Calculated properties

compound, space group, case, functional, remark, result
an O vacancy holding two H in amorphous In-Ga-Zn oxide (In:Ga:Zn = 3:1:2), -, mean over sites, HSE06 + transition-state theory with r2SCAN prefactors, a learned potential made the glass; not checked against measurements; in r2SCAN it would probably ionise first at some sites; a larger cell would probably lower r2SCAN's barrier at some sites, "log10 of the lowest-barrier hop's rate per second (charge 0, from two H on metals to one H on metal and a hydroxyl, at 100 °C) -1.9; log10 of the lowest-barrier hop's rate per second (charge 0, from two H on metals to one H on metal and a hydroxyl, at 250 °C) 2.3"
alpha-quartz SiO2, P3221, "Mg on Si's site next to Zr on Si's site, charge -2", r2SCAN meta-GGA, such values missed their lab check, initial-state O 1s binding-energy shift from the perfect crystal (one atom 3.3 Å from the defect's centre) -2.18 eV; initial-state Si 2p binding-energy shift from the perfect crystal (one atom 3.4 Å from the defect's centre) -2.39 eV; initial-state Si 2p binding-energy shift from the perfect crystal (one atom 3.7 Å from the defect's centre) -1.74 eV; initial-state Si 2p binding-energy shift from the perfect crystal (one atom 3.8 Å from the defect's centre) -2.42 eV; initial-state Si 2p binding-energy shift from the perfect crystal (one atom 3.9 Å from the defect's centre) -2.50 eV; initial-state Si 2p binding-energy shift from the perfect crystal (one atom 4.1 Å from the defect's centre) -1.68 eV
ligand exchange between [Ta(C2O4)2(OH)2(H2O)]⁻ and C2H2O4 yielding [Ta(C2O4)3(H2O)2]⁻ and H2O in aqueous solution, -, "ligand, in any protonation state: oxalate", ωB97M-V/C-PCM//B3LYP-D4 with no outer waters, "not checked against measurements, and ωB97M-V/SMD's mean absolute error on binding constants is 9.3 log units", log10 of the equilibrium constant at 25 °C -1.6
magnesium oxide, -, "substitutional Au on the Mg site (Au_Mg), net spin 1 μB at charge +2 and 2 μB at charge +1", r2SCAN meta-GGA, the spin is unsure; such values missed their lab check, "relaxation energy (charge +2, from the geometry of charge +1) 1.17 eV; Huang Rhys factor (charge +2, from the geometry of charge +1) 17; effective phonon energy (charge +2, along the +2/+1 configuration coordinate) 61 meV; relaxation energy (charge +1, from the geometry of charge +2) 1.45 eV; Huang Rhys factor (charge +1, from the geometry of charge +2) 22; effective phonon energy (charge +1, along the +2/+1 configuration coordinate) 61 meV"
polar tetragonal (P4mm) PbZr0.5Ti0.5O3(001) slab between the (001) faces of two short-circuited gold electrodes, -, "16 cation planes thick, ending in (Zr,Ti)O2 below and PbO above, ordered alloy, fcc Au strained to fit the film, abrupt single-domain model, polarized toward the top interface, at the interface that the polarization points away from", r2SCAN+rVV10, not checked against measurements, areal density of contacts from the film's Ti to the electrode's Au 12.6 per nm²; shortest length of contacts from the film's Ti to the electrode's Au 3.24 Å; mean length of contacts from the film's Ti to the electrode's Au 3.27 Å
"slab model of the tetragonal Hf0.5Zr0.5O2 (101) surface (P42/nmc, free-standing, 6 cation layers)", -, "indexed on a 3.6 × 3.6 × 5.2 Å cell, Hf and Zr in alternate planes, bare, doped with 1 Ca for Hf and 1 O vacancy per 45 Å² cell, dopants in the second cation layer", r2SCAN+rVV10, this method missed its lab check; the doped film is only metastable; the doped film is only metastable with the dopants in the middle; includes a rearrangement of a face with the dopants in the middle, segregation energy from the film's middle (negative if favorable) -0.859 eV per Ca
scission of surface-bound CH3NH2 into surface-bound CH3 and NH2 on the Si/Ti termination of Ti5Si3(0001), -, -, harmonic transition-state theory on RPBE//rev-vdW-DF2, the program warned about an electronic state, "log10 of the forward rate constant in s⁻¹ (200 °C) -2.9; log10 of the forward rate constant in s⁻¹ (300 °C) -0.2; log10 of the forward rate constant in s⁻¹ (400 °C) 1.7; log10 of the backward rate constant in s⁻¹ (300 °C, per site at unit coverages) -13.3; log10 of the reaction probability per collision from the gas (300 °C) -10.0"
"hydroxylated hexagonal La2O3(0001), with 10.0 OH per nm²", -, "band of the antisymmetric La-O stretch of O bonded to three La and Si (mixed with the skeletal bend at Si bonded to three C and O; skeletal bend at La bonded to six O; one mode per cell) at the reacting site after the step O-H* + SiMe3(NMe2) → O-SiMe3* + HNMe2, 1.2 nm² cell", DFT (PBEsol), "not checked against measurements; one of several forms of this termination; the product may have lower forms; less sure, as it couples to atoms that were held", "infrared intensity (per cell, field normal to the surface) 0.0 km/mol"